Compound	Space group	Case	Method	Median mean free path of heat carriers [nm]	Thermal-conductivity-weighted median phonon group velocity [km s⁻¹]	Median relaxation time of heat-carrying phonons [ps]
Mg2P2Se6	#148	temp. 300 K	r²SCAN+rVV10	54	2.4	18
Si3C	#115	temp. 600 K	DFT-r2SCAN	62	5.1	12
Hf2TiNi2Rh2As4	Pm	at 300 K	DFT-r2SCAN	52	2.4	18
Sr3ZnNiO6	R-3c	at 300 K	r²SCAN+U	32	3.2	8.6